First-principles data

r2SCAN+rVV10 run on a-Si0.68Al0.19Zr0.13O0.586N0.879 (remark: a learned potential made the glass) finished: mass per unit volume = 3.262 g/cm3, E-modulus = 170 GPa, average number of nearest neighbors per cation = 4.27, average bond length = 1.813 Å, ΔE_f = -1.89 eV/atom
r2SCAN+rVV10 run on amorphous Si₀.₅₂Al₀.₂₄Y₀.₂₄O₁.₇₆ (remark: a learned potential made the glass) finished: mass per unit volume = 3.252 g/cm3, E-modulus = 86.1 GPa, average number of nearest neighbors per cation = 4.66, average bond length = 1.890 Å, ΔE_f = -3.23 eV/atom
r2SCAN with HSE06's shift run on amorphous Si80B12Al8 oxide (remark: a learned potential made the glass) finished: calculated Tauc band gap = 7.83 eV, refractive index (633 nm) = 1.489
r2SCAN+rVV10 run on a-B37H32C31 (mass density 2.208 g cm⁻³) (remark: a learned potential made the glass) finished: E-modulus = 253 GPa, average number of nearest neighbors per atom = 4.50, average bond length = 1.640 Å, ΔE_f = 0.238 eV/atom, hydrostatic pressure = 16 GPa
r2SCAN run on a-Si0.47Ta0.38Y0.15O1.057N0.705 (remark: a learned potential made the glass) finished: formation energy E_f = -2.221 eV/atom
r2SCAN with HSE06's shift run on a-Ge25Te45Se30 (at.%) (remark: a learned potential made the glass; this method failed a lab check: Tauc gap, between like materials) finished: calculated Tauc band gap = 0.884 eV
r2SCAN run on a-(SiO2)0.667(K2O)0.193(Na2O)0.14 (remark: a learned potential made the glass) finished: static relative permittivity = 5.91
r2SCAN+rVV10 run on amorphous La50Hf42Pb8 oxide (remark: a learned potential made the glass) finished: mass per unit volume = 7.663 g/cm3, E-modulus = 90.3 GPa, average number of nearest neighbors per cation = 6.26, average bond length = 2.324 Å, ΔE_f = -3.59 eV/atom
r2SCAN run on a-Si0.79B0.21O1.378N0.345 (remark: a learned potential made the glass) finished: static relative permittivity = 4.38
r2SCAN+rVV10 run on a-(SiO2)0.715(ZrO2)0.249(B2O3)0.036 (remark: a learned potential made the glass) finished: mass per unit volume = 2.796 g/cm3, E-modulus = 61.7 GPa, average number of nearest neighbors per cation = 4.29, average bond length = 1.738 Å, ΔE_f = -3.07 eV/atom
r2SCAN with HSE06's shift run on amorphous Ge10Te75Se15 (remark: a learned potential made the glass) finished: refractive index (1550 nm) = 4.497
r2SCAN run on amorphous Co41Fe33Ta6B20 alloy (at.%) (remark: a learned potential made the glass) finished: mass per unit volume = 8.834 g/cm3, average number of nearest neighbors per atom = 12.4, average bond length = 2.465 Å, ΔE_f = -0.0200 eV/atom
r2SCAN with HSE06's shift run on a-Al0.69Y0.31O0.913N0.391 (remark: a learned potential made the glass) finished: calculated Tauc band gap = 4.32 eV, refractive index (633 nm) = 1.926
r2SCAN with HSE06's shift run on a-(SiO2)0.765(P2O5)0.105(B2O3)0.099(Y2O3)0.031 (remark: a learned potential made the glass) finished: calculated Tauc band gap = 7.13 eV, refractive index (633 nm) = 1.494
r2SCAN+rVV10 run on amorphous Hf₀.₇₁Lu₀.₁₈Zr₀.₁₁O₁.₉₁ (remark: a learned potential made the glass) finished: mass per unit volume = 8.925 g/cm3, E-modulus = 148 GPa, average number of nearest neighbors per cation = 6.42, average bond length = 2.134 Å, ΔE_f = -3.73 eV/atom
r2SCAN run on a-Ge25Te50S25 (at.%) (remark: a learned potential made the glass) finished: static relative permittivity = 17.0